We ran PBE+SOC on wurtzite beryllium telluride (P6_3mc) (+1.5% [11-20] uniaxial strain) and found that its strain energy per atom is 1.939 meV atom⁻¹ and its applied uniaxial stress (σ > 0 for tension) is 1.831 GPa. We ran HSEsol on tungsten dioxide (R3m) and found that its theoretical E_g is 1.5 eV. Experimentally, GeTe (R3m) has an optical gap of 0.8 eV (crystalline, approximate absorption edge, probably Burstein-shifted above the true gap). We ran LDA on orthorhombic germanium monotelluride (remark: doubtful: the gap is so narrow that the bands may be crossed or inverted) and found that its theoretical E_g is 0.1 eV. We ran rev-vdW-DF2 on Ti3ReS8 (P-6m2) (at 0.5 GPa) and found that its mean atomic volume is 18 Å³ per atom. When Pt6PbSb (P4/mmm) is calculated with MACE-MPA-0 (machine-learned potential), the mean atomic volume is 17 Å³ per atom. We ran PBEsol+D3 on Ga3AlO6 (Cm) (+1.6% [010] uniaxial strain) and found that its m_e* is 0.25 m_0. We ran GLLB-SC on Ge4S2SeTe (Pm) (biaxially strained by +3% in the (001) plane) and found that its theoretical direct gap E_g,dir is 1.360 eV. When TaTiC (P3m1) is calculated with PBEsol, the formation energy is -0.6 eV per atom.